First-principles data

Compound & System & Functional & Remark & log10 of the net rate per site in s⁻¹ at 150 °C, for this reaction in the absence of competing ones & log10 of the net rate per site in s⁻¹ at 250 °C, for this reaction in the absence of competing ones & log10 of the net rate per site in s⁻¹ at 350 °C, for this reaction in the absence of competing ones & log10 of the net rate per site in s⁻¹ at 450 °C, for this reaction in the absence of competing ones \\
\hline
amorphous SiO2 with 4.1 OH per nm², carrying the product of O-H* + Mo(C6H6)2 → O-Mo(C6H6)(C6H6·H)* & reaction Mo(C6H6)(C6H6·H)* + H2 → MoH(C6H6)* + C6H6·H2, 1.45 nm² cell, gas at 10 Pa & transition-state theory on optB88-vdW//r²SCAN+rVV10 & not checked against measurements; a lower path may exist; one patch of a glass that a learned potential made; the precursor's own reaction is doubtful; the saddle covers only part of the step; the slab has a lower form & -13.0 & -9.0 & -6.3 & -4.5 \\